Within LDA, ordered Sb0.5P1.5In in P-6m2 (cell parameters taken from SbIn2As3) (remark: doubtful) is found to have a density of states within about 0.2 eV of the Fermi level of 0.502 states/eV per atom.

orthorhombic calcium dichloride in Pnnm was studied in r²SCAN, where its computed smallest direct gap equals 5.984 eV. In the lab, it shows a band gap of 10.5 eV (single crystal, XPS and quantum yield).

MgO3Zn2 in Cm (Cm-ordered, unlike-pair fraction 50%) was studied in SevenNet-l3i5+D3(BJ) (machine-learned potential), where its energy relative to the Cm order with 44% unlike pairs equals -0.419 meV/atom.

Ge3Si3N8 in P-6 was studied in revTPSS, where its computed band gap equals 3.32 eV.

Within PBEsol, C2NbSi in P3m1 (remark: doubtful: it includes the strain energy of another functional's geometry) is found to have an energy of formation of 0.13 eV per atom.

GeO7SiY2 in Cm (under uniaxial strain of -1% in the [001] direction) was studied in HSE06@PBE, where its computed smallest direct gap equals 6.326 eV.

ordered Sn0.5Ge0.5S2 in P2/m (+4.5% shear deformation between [010] and [001]) was studied in TASK, where its computed smallest direct gap equals 1.674 eV.

Within r²SCAN, AgRe in Cmmm is found to have a volume of 15.9 Å³ per atom.

ordered Sn0.5Ge0.25Si0.25Te2 in Pmmm was studied in PBE, where its volume equals 33.5 Å³ per atom.

As2Ba2Hg3O2 in I4/mmm was studied in HSEsol, where its computed band gap equals 0.00 eV.

NbO4V in Cmmm ((001) plane strained biaxially by +1.5%) was studied in PBEsol (remark: not the ground state), where its largest spin moment on one atom equals 0.993 μB, its energy relative to the unstrained cell equals 5.082 meV/atom and its mean in-plane stress, positive in tension equals 4.986 GPa.

Within HSE06, titanium orthosilicate in Cmmm is found to have a computed band gap of 2.70 eV.

Within TPSS, a two-dimensional (2D) nanosheet of HfS2Se2Sn (+1.6% in-plane uniaxial strain perpendicular to the shortest lattice vector, other dimensions fixed) (remark: doubtful) is found to have a work function of 6.10 eV.

ordered MnP0.5As0.5 in Pmn21 (+3% biaxial strain parallel to (001), zero out-of-plane strain) was studied in PBEsol, where its spin polarisation near the Fermi level equals -31.94 %, its largest spin moment on one atom equals 1.727 μB and its mean in-plane stress, positive in tension equals 9.467 GPa.

rhombohedral bismuth iron oxide was studied in revPBE (remark: not the ground state), where its net moment equals 0.98 μB per atom. In experiments on BiFeO3 (perovskite), the saturation moment per atom is 0.01 μB (in a saturating field, 5 K, weak ferromagnetism of canted antiferromagnet, epitaxial film, SQUID magnetometry).

ordered Mg0.75Zn0.25O in R-3m ((10-10) plane strained biaxially by -1.5%) was studied in PBEsol, where its computed smallest direct gap equals 3.437 eV.

Within PBE, Zn2SSe in P3m1 (remark: without LO-TO splitting) is found to have a top optical phonon of 285 cm⁻¹.

A two-dimensional (2D) nanosheet of Sc2Se2Te was studied in BLYP (remark: doubtful), where its electron affinity equals 4.64 eV.

CaMg3 in I4/mmm (cell parameters taken from CaAg3) was studied in r²SCAN, where its density of states within about 0.2 eV of the Fermi level equals 0.592 states/eV per atom and its mean Fermi velocity equals 5.928 10⁵ m/s.

CGaGeV in P3m1 (external pressure of 4.5 GPa) was studied in revPBE, where its density of states within about 0.2 eV of the Fermi level equals 0.572 states/eV per atom and its spin polarisation near the Fermi level equals 9.21 %.

InMn3SbTi3 in Amm2 was studied in PBEsol (remark: doubtful), where its energy of formation equals -0.07 eV per atom.

Bi4F3N3 in C2/m was studied in PBE+rVV10L (remark: doubtful: it includes the strain energy of another functional's geometry), where its energy of formation equals -0.64 eV per atom.

Within GFN1-xTB (tight binding), ordered InP0.5As0.5 in Pm is found to have a volume of 27.3 Å³ per atom.

Ni2Cu3Al2 in R3m was studied in PBEsol, where its density of states within about 0.2 eV of the Fermi level equals 0.483 states/eV per atom.

O6RuSr2Ti in P4/mmm (+1.6% biaxial strain parallel to (001), zero out-of-plane strain) was studied in LDA, where its computed band gap equals 0.00 eV.

Within PBE, Ti4HfCN4 in R3m (+2% uniaxial strain along [11-20]) is found to have a volume of 10.3 Å³ per atom.

AgCu2Ni in P-3m1 was studied in PBEsol, where its bulk modulus equals 160 GPa.

Pt3PdGeSi3 in Pm (-0.5% biaxial strain in the (010) plane) was studied in AM05, where its density of states within about 0.2 eV of the Fermi level equals 0.232 states/eV per atom, its energy relative to the unstrained cell equals 0.546 meV/atom and its mean in-plane stress, positive in tension equals -1.101 GPa.

Within LDA (VWN), vanadium(II) iodide in P-3m1 (remark: doubtful) is found to have a mean electron mass of 0.73 electron masses.

Within r2SCAN+rVV10, ordered SnS1.5Se0.5 in P3m1 (external pressure of 1.5 GPa) is found to have a computed band gap of 0.00 eV.

ordered ZnSn0.5Ge0.5O3 in R3 was studied in rigid-ion Morse (force field), where its bulk modulus equals 165 GPa.

Within SevenNet-l3i5 (machine-learned potential), NiSn in Pm-3m is found to have an elastic constant C11 of 93.39 GPa, an elastic constant C12 of 83.71 GPa and an elastic constant C44 of -5.11 GPa.